Calculated properties

## GeSi9 [No. 160]
SevenNet-0 (machine-learned potential) results
K0: 91 GPa

## 4H diamond (C) [P63/mmc]
DFT (PBEsol) results
K0: 452 GPa
measured: C (diamond, Fd-3m): bulk modulus 420 GPa (single crystal)

## Co2NiAl6 [No. 164]
SevenNet-0 (machine-learned potential) results
K0: 132 GPa

## ThV2H2 [P6/mmm]
DFT (PBEsol) results
K0: 126 GPa

## Ga4Sb3P [No. 215], on the lattice of In4Sb3P
PET-OMAD-S (machine-learned potential) results
K0: 20 GPa

## CaCdAsBr [No. 25]
PET-OMAD-S (machine-learned potential) results
K0: 22 GPa

## MgCd2ZnO4 [P3m1]
MACE-MPA-0+D3(BJ) (machine-learned potential) results
K0: 102 GPa

## Nb4RuAlC2 [P-3m1]
PET-OMAD-S (machine-learned potential) results
K0: 197 GPa

## wurtzite aluminium arsenide
DFT (PBE) results
K0: 67 GPa
measured: AlAs (zincblende, F-43m): bulk modulus 77 GPa

## Ta3SiC4 [No. 215]
PET-OMat-S (machine-learned potential) results
K0: 199 GPa

## cadmoselite (cadmium(II) selenide)
RPBE results
K0: 40 GPa
measured: bulk modulus 55 GPa

## Cd2AsCl [No. 156]
PET-OMAD-S+D3(BJ) (machine-learned potential) results
K0: 31 GPa

## TiMo3 [No. 223]
MACE-MPA-0 (machine-learned potential) results
K0: 210 GPa

## InPt2 [Fd-3m]
DFT (PBE) results
K0: 149 GPa

## LaMoGe3 [No. 194]
DFT (PBE) results
K0: 104 GPa

## MoOs2Al [No. 225]
DFT (PBEsol) results
K0: 302 GPa

## wurtzite GaN [P63mc]
GFN1-xTB (tight binding) results
K0: 98 GPa
measured: bulk modulus 188 GPa (hexagonal)

## γ-elemental iron
PET-OMat-S (machine-learned potential) results
remark: not the ground state
K0: 106 GPa
measured: bulk modulus 127 GPa (fcc, zero-pressure term of linear pressure fit, synchrotron X-ray diffraction)

## W2Mo2S7Se [No. 8]
MACE-MPA-0+D3(BJ) (machine-learned potential) results
K0: 71 GPa

## hcp palladium
PET-OMat-S (machine-learned potential) results
K0: 159 GPa
measured: Pd (fcc, Fm-3m): bulk modulus 187 GPa (298 K, annealed)

## L10 TiGa [P4/mmm]
WC results
K0: 124 GPa

## Ba3GeO4 [No. 221]
MACE-MPA-0 (machine-learned potential) results
K0: 74 GPa

## aluminium phosphide [No. 186], on the lattice of AlAs
CHGNet 0.3.0 (machine-learned potential) results
K0: 19 GPa
measured: unstrained AlP (F-43m): bulk modulus 95 GPa

## InBNP [No. 156]
DFT (PBEsol) results
K0: 136 GPa

## AgTiAl2 [P-6m2]
EAM (force field) results
remark: doubtful: it relaxed to a cell whose proportions differ from the given one's by over 8%
K0: 87 GPa

## Cu3Co5 [No. 25]
EAM (force field) results
K0: 152 GPa

## ZrTi3TaN5 [No. 107]
MACE-MPA-0 (machine-learned potential) results
K0: 264 GPa

## MoRu3 [No. 221]
DFT (PBEsol) results
K0: 328 GPa

## NbW3CN3 [No. 8]
MACE-MPA-0 (machine-learned potential) results
K0: 376 GPa

## MnFePt [P3m1]
SevenNet-0 (machine-learned potential) results
remark: not the ground state
K0: 250 GPa

## rubidium lead tribromide [No. 221], at 2 GPa
PW91 results
K0: 28 GPa

## CsCl-type LiAg [No. 221]
MACE-MPA-0 (machine-learned potential) results
K0: 40 GPa